Calculated properties

| crystal | system | theory | remark | result |
|---|---|---|---|---|
| 0.25 ML O(hcp)/Ru(0001)-(2×2) | Cl atom (in Cl4Mo; bonded to Mo) of reacted MoCl5 (split into Cl4Mo (on Ru) and Cl (on Ru)), adsorbed at a surface density of 0.99 × 10¹⁴ per cm² | r2SCAN ΔSCF on r2SCAN+rVV10 geometries | its lab check passed, but had no case like this; other products may be lower | core-level Cl 2p3/2 binding energy (from the Fermi level, calibrated to one measured line) 197.33 eV |
| adsorbate-free Mo (110) facet | Cl atom (in Cl2Ti; bonded to Ti, and to Mo of the surface; one of 2 alike) of reacted TiCl4 (split into Cl2Ti (on Mo) and 2 × Cl (on Mo)), adsorbed at a surface density of 0.89 × 10¹⁴ per cm² | PBEsol ΔSCF on r2SCAN+rVV10 geometries | its lab check passed, but had no case like this; other products may be lower | core-level Cl 2p3/2 binding energy (from the Fermi level, calibrated to one measured line) 199.00 eV |
| adsorbate-free Co (0001) facet | Cl atom (bonded to 3 Co of the surface) of reacted MoCl5 (split into Cl4Mo (on Co) and Cl (on Co)), adsorbed at a surface density of 1.19 × 10¹⁴ per cm² | r2SCAN ΔSCF on r2SCAN+rVV10 geometries | its lab check passed, but had no case like this; other products may be lower | core-level Cl 2p3/2 binding energy (from the Fermi level, calibrated to one measured line) 198.49 eV |
| adsorbate-free Ir (111) facet | Cl atom (bonded to 3 Ir of the surface; one of 2 alike) of reacted PCl3 (split into ClP (on Ir) and 2 × Cl (on Ir)), adsorbed at a surface density of 0.98 × 10¹⁴ per cm² | RPBE ΔSCF on r2SCAN+rVV10 geometries | its lab check passed, but had no case like this; other products may be lower | core-level Cl 2p3/2 binding energy (from the Fermi level, calibrated to one measured line) 198.71 eV |
| clean α-Al2O3(0001) slab | Cl atom (bonded to Al of the surface; one of 3 alike) of reacted PCl3 (split into P (on O) and 3 × Cl (on Al)), adsorbed at a surface density of 0.73 × 10¹⁴ per cm² | PBEsol ΔSCF on r2SCAN+rVV10 geometries | its lab check passed, but had no case like this; other products may be lower | core-level Cl 2p3/2 binding energy (from the vacuum level of the adsorbate-free surface, calibrated to one measured line) 203.47 eV |
| hydroxylated monoclinic HfO2(001), with 7.6 bridging OH per nm² | Cl atom (in Cl4Ta; bonded to Ta; one of 2 alike) of the adsorbed product of the step O-H* + TaCl5 → O-TaCl4* + HCl, coverage 0.95 per nm² | PBEsol ΔSCF on r2SCAN+rVV10 geometries | its lab check passed, but had no case like this; the product may have lower forms | core-level Cl 2p3/2 binding energy (from the vacuum level of the adsorbate-free surface, calibrated to one measured line) 203.81 eV |
| clean NiAl(110) slab | Cl atom (bonded to Al and 2 Ni of the surface) of reacted SiHCl3 (split into Cl2HSi (on Ni) and Cl (on Al and Ni)), adsorbed at a surface density of 1.08 × 10¹⁴ per cm² | RPBE ΔSCF on r2SCAN+rVV10 geometries | its lab check passed, but had no case like this; other products may be lower | core-level Cl 2p3/2 binding energy (from the Fermi level, calibrated to one measured line) 198.91 eV |
| bare Rh(111) | Cl atom (bonded to 3 Rh of the surface; one of 2 alike) of reacted SOCl2 (split into OS (on Rh) and 2 × Cl (on Rh)), coverage 1.01 per nm² | PBEsol ΔSCF on r2SCAN+rVV10 geometries | other products may be lower | core-level Cl 2p3/2 binding energy (from the Fermi level, calibrated to one measured line) 198.70 eV |
| gaseous hafnium tetrachloride (HfCl4) | Cl atom (bonded to Hf; one of 4 alike), free gas-phase molecule | RPBE ΔSCF on r2SCAN+rVV10 geometries | its lab check passed, but lacked some of these elements | core-level Cl 2p3/2 binding energy (from the vacuum level, calibrated to one measured line) 206.03 eV; core-level Cl 2p3/2 binding-energy shift (relative to Cl bonded to H in gaseous HCl) -1.36 eV |
| adsorbate-free Al (111) facet | Cl atom (in Cl4Mo; bonded to Mo, and to Al of the surface; one of 2 alike) of the adsorbed product of the step MoCl5 → MoCl4* + Cl*, adsorbed at a surface density of 0.91 × 10¹⁴ per cm² | PBEsol ΔSCF on r2SCAN+rVV10 geometries | its lab check passed, but had no case like this; the product may have lower forms | core-level Cl 2p3/2 binding energy (from the Fermi level, calibrated to one measured line) 199.00 eV |
| amorphous SiO2 surface with Si-CH3 species at an areal density of 4.1 nm⁻² | Cl atom (bonded to Al; one of 3 alike) of intact adsorbed AlCl3, adsorbed at a surface density of 0.69 × 10¹⁴ per cm² | PBEsol ΔSCF on r2SCAN+rVV10 geometries | its lab check passed, but had no case like this; one small patch, and a learned potential made the glass | core-level Cl 2p3/2 binding energy (from the vacuum level of the adsorbate-free surface, calibrated to one measured line) 203.83 eV |
| bare rutile TiO2(110) | Cl atom (bonded to Ti of the surface) of the adsorbed product of the step MoO2Cl2 → MoO2Cl* + Cl*, coverage 0.87 per nm² | r2SCAN ΔSCF on r2SCAN+rVV10 geometries | its lab check passed, but had no case like this; the product may have lower forms | core-level Cl 2p3/2 binding energy (from the vacuum level of the adsorbate-free surface, calibrated to one measured line) 203.94 eV |
| clean RuAl(110) slab | Cl atom (bonded to Nb) of intact adsorbed NbCl5, adsorbed at a surface density of 1.00 × 10¹⁴ per cm² | RPBE ΔSCF on r2SCAN+rVV10 geometries | its lab check passed, but had no case like this; at best metastable, as a reacted form is lower; a charge-transfer final state, so the main line may lie higher | core-level Cl 2p3/2 binding energy (from the Fermi level, calibrated to one measured line) 197.36 eV |
| clean TiN(100) slab | Cl atom (bonded to Si, and to Ti of the surface; one of 4 alike) of intact adsorbed SiCl4, adsorbed at a surface density of 0.86 × 10¹⁴ per cm² | RPBE ΔSCF on r2SCAN+rVV10 geometries | its lab check passed, but had no case like this; at best metastable, as a reacted form is lower | core-level Cl 2p3/2 binding energy (from the Fermi level, calibrated to one measured line) 199.54 eV |
| clean MgO(100) slab | Cl atom (bonded to Al) of intact adsorbed AlCl3, adsorbed at a surface density of 0.71 × 10¹⁴ per cm² | HSE06 ΔSCF on r2SCAN+rVV10 geometries | its lab check passed, but had no case like this | core-level Cl 2p3/2 binding energy (from the vacuum level of the adsorbate-free surface, calibrated to one measured line) 203.72 eV |
| bare, unpassivated NiSi(010) (space group No. 62, Pnma setting, b shortest) | Cl atom (bonded to Si of the surface) of reacted ClF3 (split into Cl (on Si) and 3 × F (on Si)), adsorbed at a surface density of 0.89 × 10¹⁴ per cm² | r2SCAN ΔSCF on r2SCAN+rVV10 geometries | its lab check passed, but had no case like this; the thin slab distorts; the surface is metastable, as it has a lower form; other products may be lower | core-level Cl 2p3/2 binding energy (from the Fermi level, calibrated to one measured line) 198.40 eV |
| bare CoSi2(111), ending in a Si-Co-Si trilayer | Cl atom (bonded to Si and Co of the surface) of reacted Si2Cl6 (split into Cl5Si2 (on Co) and Cl (on Co and Si)), coverage 0.91 per nm² | RPBE ΔSCF on r2SCAN+rVV10 geometries | its lab check passed, but had no case like this; other products may be lower | core-level Cl 2p3/2 binding energy (from the Fermi level, calibrated to one measured line) 198.76 eV |
| pristine p(2×2)-reconstructed Si(100) with buckled dimers | Cl atom (in BCl2; bonded to B; one of 2 alike) of reacted BCl3 (split into BCl2 (on Si) and Cl (on Si)), adsorbed at a surface density of 0.85 × 10¹⁴ per cm² | PBEsol ΔSCF on r2SCAN+rVV10 geometries | its lab check passed, but had no case like this; other products may be lower | core-level Cl 2p3/2 binding energy (from the vacuum level of the adsorbate-free surface, calibrated to one measured line) 204.93 eV |
| NH2- and NH-covered beta-phase Si3N4(0001) (6.0 and 6.0 per nm², respectively) | Cl atom (in Cl4Si2; bonded to Si; Cl-Si 2.17 Å) of the adsorbed product of the step N-H* + N-Si(SiCl3)Cl2* → (N)2Si(SiCl3)Cl* + HCl (earlier: Si2Cl6 binds at N-H and loses Cl as HCl; SiCl3 = trichlorosilyl), adsorbed at a surface density of 0.67 × 10¹⁴ per cm² | HSE06 ΔSCF on r2SCAN+rVV10 geometries | its lab check passed, but had no case like this; the product may have lower forms | core-level Cl 2p3/2 binding energy (from the vacuum level of the adsorbate-free surface, calibrated to one measured line) 202.15 eV |
| amorphous InGaZnO4 with 6.9 OH per nm² | Cl atom (in a molecule with no bond to the surface; accepting 2 H bonds from O) of intact adsorbed SiMe3Cl, coverage 0.86 per nm² | r2SCAN ΔSCF on r2SCAN+rVV10 geometries | its lab check passed, but had no case like this; one small patch, and a learned potential made the glass; the surface is metastable, as it has a lower form; partly dissociated, with a bond stretched by over 18%; at best metastable, as a reacted form is lower | core-level Cl 2p3/2 binding energy (from the vacuum level of the adsorbate-free surface, calibrated to one measured line) 202.40 eV |
| hydroxylated monoclinic ZrO2(-111), with 4.5 bridging OH per nm² | Cl atom (bonded to Mo, and to Zr of the surface; accepting an H bond from O) of intact adsorbed MoO2Cl2, coverage 0.75 per nm² | r2SCAN ΔSCF on r2SCAN+rVV10 geometries | its lab check passed, but had no case like this; a bond of the surface opens | core-level Cl 2p3/2 binding energy (from the vacuum level of the adsorbate-free surface, calibrated to one measured line) 203.04 eV |
| bare W(110) | Cl atom (bonded to H, and to W of the surface) of intact adsorbed HCl, coverage 0.88 per nm² | PBEsol ΔSCF on r2SCAN+rVV10 geometries | its lab check passed, but had no case like this; at best metastable, as a reacted form is lower | core-level Cl 2p3/2 binding energy (from the Fermi level, calibrated to one measured line) 200.68 eV |
| adsorbate-free Cu (111) facet | Cl atom (in Cl2HSi; bonded to Si; one of 2 alike) of reacted SiHCl3 (split into Cl2HSi (on Cu) and Cl (on Cu)), adsorbed at a surface density of 1.14 × 10¹⁴ per cm² | r2SCAN ΔSCF on r2SCAN+rVV10 geometries | its lab check passed, but had no case like this; other products may be lower | core-level Cl 2p3/2 binding energy (from the Fermi level, calibrated to one measured line) 198.98 eV |
| TiSi2(001) (Strukturbericht C54, clean surface) | Cl atom (bonded to Ta) of intact adsorbed TaCl5, adsorbed at a surface density of 0.64 × 10¹⁴ per cm² | PBEsol ΔSCF on r2SCAN+rVV10 geometries | its lab check passed, but had no case like this; the thin slab distorts; the surface is metastable, as it has a lower form; at best metastable, as a reacted form is lower; a charge-transfer final state, so the main line may lie higher | core-level Cl 2p3/2 binding energy (from the Fermi level, calibrated to one measured line) 197.50 eV |
| bare (111) surface of cubic bixbyite In2O3 | Cl atom (bonded to 2 In of the surface) of the adsorbed product of the step HfCl4 → HfCl3* + Cl*, adsorbed at a surface density of 0.56 × 10¹⁴ per cm² | r2SCAN ΔSCF on r2SCAN+rVV10 geometries | its lab check passed, but had no case like this; the product may have lower forms | core-level Cl 2p3/2 binding energy (from the vacuum level of the adsorbate-free surface, calibrated to one measured line) 203.54 eV |
| hydroxylated bixbyite Y2O3(111) surface with 3.1 bridging OH groups per nm² | Cl atom (in Cl3Hf; bonded to Hf, and to Y of the surface; accepting an H bond from O) of the adsorbed product of the step O-H* + HfCl4 → O-HfCl3* + HCl, adsorbed at a surface density of 0.52 × 10¹⁴ per cm² | r2SCAN ΔSCF on r2SCAN+rVV10 geometries | its lab check passed, but had no case like this; the product may have lower forms | core-level Cl 2p3/2 binding energy (from the vacuum level of the adsorbate-free surface, calibrated to one measured line) 202.16 eV |